Simulation summary

Within r2SCAN+U, marokite (CaMn2O4) is found to have a shear modulus μ of 79 GPa and a Young's modulus (Y) of 196 GPa. Within r2SCAN, Sc2InN [P6_3/mmc] is found to have a transport spin polarization (negative if minority spins dominate) of 0.00 %, a minimum plasma energy ħω_p over all directions of 1.88 eV, an ω_p (maximum over directions) of 5.01 eV, a resistivity × mean free path (ρλ) of 13.6 10⁻¹⁶ Ω m², a ρ_0λ along the optimal transport axis of 9.9 10⁻¹⁶ Ω m² and a worst-axis ρλ product of 54.0 10⁻¹⁶ Ω m².